Calculated properties

orthorhombic Ir2RhBa4O10 [Cmc21] | r2SCAN | elastic constant (C11): 176 GPa | elastic constant (C12): 70.2 GPa | elastic constant (C13): 71.6 GPa | elastic constant (C22): 200 GPa | elastic constant (C23): 71.7 GPa | elastic constant (C33): 155 GPa
triclinic Ti4Y3CaO12 [P1] | r2SCAN+U | elastic constant (C45): -2.6 GPa | elastic constant (C46): 0.8 GPa | elastic constant (C56): -2.3 GPa
trigonal Pb2FeC6N6 [P-3] | r2SCAN+rVV10 | elastic constant (C11): 69.4 GPa | elastic constant (C12): 27.0 GPa | elastic constant (C13): 21.5 GPa | elastic constant (C33): 20.5 GPa | elastic constant (C44): 27.9 GPa | elastic constant (C14): 12.1 GPa
Ta3NbW [C2/m] | r2SCAN | elastic constant (C44): 67.6 GPa | elastic constant (C55): 67.4 GPa | elastic constant (C66): 62.4 GPa | elastic constant (C15): 5.5 GPa | elastic constant (C25): -7.7 GPa | elastic constant (C35): 3.7 GPa
hexagonal TlV3O12Se2 [P63] | r2SCAN | elastic constant (C11): 98.0 GPa | elastic constant (C12): 45.8 GPa | elastic constant (C13): 12.1 GPa | elastic constant (C33): 33.5 GPa | elastic constant (C44): 16.4 GPa
LaPt4In [F-43m] | r2SCAN | elastic constant (C11): 216 GPa | elastic constant (C12): 136 GPa | elastic constant (C44): 57.5 GPa
tetragonal Pd4ScCa3 [P4/mmm] | r2SCAN | elastic constant (C11): 100 GPa | elastic constant (C12): 60.0 GPa | elastic constant (C13): 50.6 GPa | elastic constant (C33): 104 GPa | elastic constant (C44): 28.0 GPa | elastic constant (C66): 29.9 GPa
monoclinic Bi4Te3Se3 [Cm] | r2SCAN+rVV10 | elastic constant (C44): 30.4 GPa | elastic constant (C55): 18.7 GPa | elastic constant (C66): 15.1 GPa | elastic constant (C15): -2.3 GPa | elastic constant (C25): 8.3 GPa | elastic constant (C35): -11.0 GPa